Calculated properties

crystal, space group, case, functional, remark, Arrhenius activation energy of the basal-plane mass-transport diffusion coefficient of complete formula units (not a tracer coefficient) at 300 °C [eV], common logarithm of the basal-plane net-transport diffusivity (not the tracer value) of whole formula units in cm²/s at 100 °C, common logarithm of the basal-plane net-transport diffusivity (not the tracer value) of whole formula units in cm²/s at 300 °C, common logarithm of the basal-plane net-transport diffusivity (not the tracer value) of whole formula units in cm²/s at 400 °C
Al3Hf, I4/mmm, "stoichiometric crystal, D022 structure", PBEsol + transition-state theory with r2SCAN vibrations, the same calculation in r2SCAN missed its lab check on diffusion in compounds; a lower path may exist, 3.62, -51.3, -34.2, -29.5